Simulation summary

harmonic transition-state theory on optB88-vdW//rev-vdW-DF2 gives the reaction Ru(C2H4)F4* → RuF4* + C2H4* on Ru(0001) (remark: the same calculation in rev-vdW-DF2 missed its lab check on barriers) a log10 k_fwd (s⁻¹) at 200 °C of 4.7, a log10 k_fwd (s⁻¹) at 300 °C of 6.1, a log10 k_fwd (s⁻¹) at 400 °C of 7.0 and a log10 of the backward rate constant in site⁻¹ s⁻¹ at 300 °C and unit coverages of 4.3.